A Bi dopant on a Te site (next to 3 Sb) in Ge2SbScTe5 (space group P3m1) (x_Bi = 20%) was studied in optB88-vdW, where its calculated gap between the highest occupied and lowest unoccupied levels equals 0.000 eV.
GeO8Pb2Si (space group I-4) was studied in RPBE (remark: doubtful: it includes the strain energy of another functional's geometry), where its heat of formation equals -1.06 eV atom⁻¹.
Within vdW-DF-C09, an In dopant on an Au site in AuSi3Sr (space group I4mm) (1 out of 5) (remark: doubtful: it includes the strain energy of another functional's geometry) is found to have a substitution energy E_sub of 1.50 eV.
Within r2SCAN meta-GGA, a P dopant on an O site (site 1 of 4) in AlO4Ta (space group C2/m) (1 out of 24) (remark: doubtful: it includes the strain energy of another functional's geometry) is found to have a substitution energy E_sub of 8.76 eV.
Within HSE06@PBE, the (100) surface of GeO4Sn (space group P-42_1m) (t_film = 9.2 Å) is found to have a calculated electronic band gap of 3.30 eV.
Within DFT (PBE), Ag substituting for Pd in Pd (space group Fm-3m) (1 in 27) (remark: doubtful) is found to have a near-Fermi-level density of states (DOS, window half-width ≈ 0.4 eV) of 1.571 states/eV per atom.
A (100) film of Mg3H2Cl4 (about 7 Å thick (on the ordered crystal's own axes), with I for the outermost Cl) was studied in DFT (PBEsol), where its calculated electronic band gap equals 2.49 eV.
A neutral vacant Si site (site 2 of 2) in GeN8Si2Sn3 (space group Pm) (calculated in a cell of 28 atoms) was studied in rev-vdW-DF2 (remark: doubtful: the moment doesn't fit the electron count, so bands are partly filled on this k-mesh), where its total magnetization of the cell equals 2.482 μ_B and its maximum local spin moment equals 0.625 μ_B.
Within DFT (PBE), the (010) surface of AgW2 (space group Fmmm) (t_film = 6.6 Å) is found to have a specific surface energy of 2.07 J/m^2.
Within PET-OMat-S (machine-learned potential), Ca substituting for Sr in fluorite-type SrCl2 (space group Fm-3m) (1 in 16) is found to have a substitution energy E_sub of 0.49 eV.
A Zr dopant on a Nb site in MoNbW (space group P3m1) (1 out of 9) was studied in r2SCAN meta-GGA, where its substitution energy E_sub equals 0.59 eV.
Within r2SCAN meta-GGA, the (010) surface of ZrTiSi2 (space group Pmn21) (13.5 Å film) is found to have a specific surface energy of 2.54 J/m^2.